Calculated properties

dicalcium ruthenate (space group I4/mmm) was studied in r2SCAN, where its average QTAIM atomic volume of Ca equals 12.2 Å^3, its average QTAIM atomic volume of Ru equals 9.9 Å^3 and its average QTAIM atomic volume of O equals 13.5 Å^3.

Within r2SCAN, ordered Ba<sub>0.25</sub>Ca<sub>0.75</sub>Mg (space group P4/mmm) is found to have a 11 component of the elastic stiffness tensor in Voigt notation of 50.5 GPa, a 12 component of the elastic stiffness tensor in Voigt notation of 0.4 GPa, a 13 component of the elastic stiffness tensor in Voigt notation of 17.3 GPa, a 33 component of the elastic stiffness tensor in Voigt notation of 32.1 GPa, a 44 component of the elastic stiffness tensor in Voigt notation of 20.5 GPa and a 66 component of the elastic stiffness tensor in Voigt notation of 4.3 GPa.

SrMgPt (space group Pnma) was studied in r2SCAN, where its calculated energy gap including spin-orbit interaction equals 0.00 eV.

ScCu<sub>5</sub> (space group F-43m) was studied in r2SCAN (remark: metallic, and in good metals electrons carry most of the heat), where its Wiedemann–Franz estimate of κ<sub>e</sub> at T = 300 K equals 29 W/(m K), its K/G equals 2.71, its v<sub>l</sub> equals 5.15 km/s, its v<sub>t</sub> equals 2.56 km/s, its mean sound speed equals 2.88 km/s, its Debye characteristic temperature equals 363 K and its minimum lattice thermal conductivity κ<sub>min</sub> equals 1.0 W/(m K).